Simulation summary

compound & system & method & remark & solvation part of ΔG_act (continuum model, T = 25 °C) [kJ/mol] & ZPE contribution to ΔG‡ at 25 °C [kJ/mol] & finite-temperature enthalpy correction to the Gibbs free energy barrier (without ZPVE) at 25 °C [kJ/mol] & entropic barrier −TΔS‡ at 25 °C [kJ/mol] \\
\hline
H₂O₂-induced Ti–N bond breaking without O–O dissociation at an oxidized titanium nitride surface in water (cluster model: Ti(OH)₃-NH₂) & 3 further explicit waters, etchant at 1 mol/L, a path on which the metal first binds the new group & ωB97M-V/SMD//B3LYP-D4 & this method missed its lab check; the metal has fewer neighbors than in many solids, so may react far more easily than its film; the metal may hold too few waters; ωB97M-V's barriers on metals are below measured ones & -6.1 & -5.3 & 0.8 & -1.8 \\